First-principles data

1. 2D heterostructure HfSe2/PdSe2: r2SCAN+rVV10 interlayer binding energy per unit area 14.1 meV/Å², interfacial distance 3.30 Å, interfacial dipole shift 0.0334 eV
2. 2D heterostructure BN/PbFI: r2SCAN+rVV10 interlayer binding energy per unit area 12.5 meV/Å², interfacial distance 3.57 Å, interfacial dipole shift -0.0869 eV
3. 2D heterostructure ScOBr/Bi2Se3: r2SCAN+rVV10 interlayer binding energy per unit area 10.5 meV/Å², interfacial distance 3.45 Å, interfacial dipole shift -0.0693 eV
4. 2D heterostructure HfSSe/MoTeSe: r2SCAN+rVV10 interlayer binding energy per unit area 15.7 meV/Å², interfacial distance 3.48 Å, interfacial dipole shift 0.0343 eV
5. WSi2N4 on MoSe2: r2SCAN+rVV10 interlayer binding energy per unit area 19.1 meV/Å², interfacial distance 3.39 Å, interfacial dipole shift -0.150 eV
6. PbI2 on PtSe2: r2SCAN+rVV10 interlayer binding energy per unit area 10.9 meV/Å², interfacial distance 3.61 Å, interfacial dipole shift -0.102 eV
7. 2D heterostructure MoTe2/WSi2N4: r2SCAN+rVV10 interlayer binding energy per unit area 18.9 meV/Å², interfacial distance 3.62 Å, interfacial dipole shift 0.151 eV
8. 2D heterostructure CaI2/MoTeSe: r2SCAN+rVV10 interlayer binding energy per unit area 11.2 meV/Å², interfacial distance 3.69 Å, interfacial dipole shift -0.0985 eV
9. LaOI on SbI3: r2SCAN+rVV10 interlayer binding energy per unit area 9.27 meV/Å², interfacial distance 3.81 Å, interfacial dipole shift -0.0213 eV
10. 2D heterostructure HfNCl/Sb2Te3: r2SCAN+rVV10 interlayer binding energy per unit area 12.9 meV/Å², interfacial distance 3.56 Å, interfacial dipole shift -0.0766 eV
11. 2D heterostructure PtSe2/SnS: r2SCAN+rVV10 interlayer binding energy per unit area 19.6 meV/Å², interfacial distance 3.26 Å, interfacial dipole shift 0.264 eV
12. 2D heterostructure CH/BiOBr: r2SCAN+rVV10 (remark: unreliable, as it has next to no gap) interlayer binding energy per unit area 12.0 meV/Å², interfacial distance 2.77 Å, interfacial dipole shift -0.279 eV
13. WSTe on Mo0.25W0.75S2: r2SCAN+rVV10 interlayer binding energy per unit area 18.2 meV/Å², interfacial distance 3.71 Å, interfacial dipole shift -0.102 eV
14. BiTeBr on MoTe2: r2SCAN+rVV10 (remark: unreliable, as it has next to no gap) interlayer binding energy per unit area 12.8 meV/Å², interfacial distance 3.64 Å, interfacial dipole shift 0.0926 eV
15. 2D heterostructure PtSeTe/HfSeS: r2SCAN+rVV10 (remark: unreliable, as it has next to no gap) interlayer binding energy per unit area 14.3 meV/Å², interfacial distance 3.56 Å, interfacial dipole shift -0.133 eV
16. 2D heterostructure TeO2/HfSe3: r2SCAN+rVV10 interlayer binding energy per unit area 15.5 meV/Å², interfacial distance 3.18 Å, interfacial dipole shift 0.0257 eV
17. BiBrTe on CdPSe3: r2SCAN+rVV10 interlayer binding energy per unit area 12.0 meV/Å², interfacial distance 3.64 Å, interfacial dipole shift 0.0190 eV
18. PtSeS on SnS: r2SCAN+rVV10 interlayer binding energy per unit area 21.0 meV/Å², interfacial distance 3.13 Å, interfacial dipole shift 0.543 eV
19. 2D heterostructure MgI2/GeI2: r2SCAN+rVV10 interlayer binding energy per unit area 9.29 meV/Å², interfacial distance 3.85 Å, interfacial dipole shift -0.0244 eV
20. 2D heterostructure MoSe2/HfS2: r2SCAN+rVV10 interlayer binding energy per unit area 15.5 meV/Å², interfacial distance 3.45 Å, interfacial dipole shift -0.0502 eV
21. 2D heterostructure WSeTe/MoTe2: r2SCAN+rVV10 interlayer binding energy per unit area 17.3 meV/Å², interfacial distance 3.92 Å, interfacial dipole shift -0.0647 eV
22. 2D heterostructure SnSe2/MoTe2: r2SCAN+rVV10 (remark: unreliable, as it has next to no gap) interlayer binding energy per unit area 15.0 meV/Å², interfacial distance 3.68 Å, interfacial dipole shift 0.201 eV
23. 2D heterostructure ZrNI/MoTeSe: r2SCAN+rVV10 interlayer binding energy per unit area 16.0 meV/Å², interfacial distance 3.68 Å, interfacial dipole shift -0.0967 eV
24. 2D heterostructure GeI2/GeS: r2SCAN+rVV10 interlayer binding energy per unit area 13.8 meV/Å², interfacial distance 3.50 Å, interfacial dipole shift -0.109 eV
25. 2D heterostructure ZrS3/WTeSe: r2SCAN+rVV10 interlayer binding energy per unit area 17.4 meV/Å², interfacial distance 3.43 Å, interfacial dipole shift 0.0172 eV
26. 2D heterostructure In2Se3-down/MgPSe3: r2SCAN+rVV10 interlayer binding energy per unit area 11.8 meV/Å², interfacial distance 3.61 Å, interfacial dipole shift 0.0291 eV
27. 2D heterostructure HfNI/PbBi2Te4: r2SCAN+rVV10 interlayer binding energy per unit area 14.1 meV/Å², interfacial distance 3.74 Å, interfacial dipole shift -0.0925 eV
28. 2D heterostructure Cu2WS4/phosphorene: r2SCAN+rVV10 interlayer binding energy per unit area 14.4 meV/Å², interfacial distance 3.34 Å, interfacial dipole shift -0.0119 eV
29. 2D heterostructure MoTe2/MgPSe3: r2SCAN+rVV10 interlayer binding energy per unit area 14.2 meV/Å², interfacial distance 3.79 Å, interfacial dipole shift 0.0515 eV
30. Mo0.75W0.25S2 on WSe2: r2SCAN+rVV10 interlayer binding energy per unit area 17.7 meV/Å², interfacial distance 3.49 Å, interfacial dipole shift 0.0477 eV
31. 2D heterostructure PdSe2/WTe2: r2SCAN+rVV10 interlayer binding energy per unit area 16.2 meV/Å², interfacial distance 3.51 Å, interfacial dipole shift 0.140 eV
32. 2D heterostructure SnS2/GeH: r2SCAN+rVV10 (remark: unreliable, as it has next to no gap) interlayer binding energy per unit area 8.24 meV/Å², interfacial distance 2.66 Å, interfacial dipole shift -0.0204 eV